DFT results

bare Rh(111), surface Rh atom (bonded to 9 Rh, and to Ga of the adsorbate; level with the adsorbate-free surface's top heavy atom; one of 2 alike) beside reacted GaCl3 (split into ClGa (on Rh) and 2 × Cl (on Rh)), coverage 1.01 per nm² | r²SCAN ΔSCF on r²SCAN+rVV10 geometries (remark: its lab check passed, but had no case like this; other products may be lower) | E$_{B}$(Rh 3d5/2) (E$_{F}$ = 0, calibrated to one experimental line): 306.79 eV | Rh 3d5/2 BE shift from the substrate signal: -0.43 eV | initial-state part of BE(Rh 3d5/2) − BE(substrate Rh 3d5/2): -0.56 eV | relaxation contribution to the Rh 3d5/2 chemical shift with respect to the substrate peak: 0.13 eV